Computed values

## Cs2BeSiTe2Se2 (C2)
DFT-r2SCAN results
K0: 13 GPa

## zirconium nickel antimonide Zr₆NiSb₂ (P6̄2m)
DFT-r2SCAN results
K0: 121 GPa

## Sc-Cu-Be-Zn compound Sc₆Cu₆Be₁₄Zn₃ (R3̄m)
DFT-r2SCAN results
K0: 112 GPa

## La-Th-Ru compound LaThRu₂ (Pmmn)
DFT-r2SCAN results
K0: 82 GPa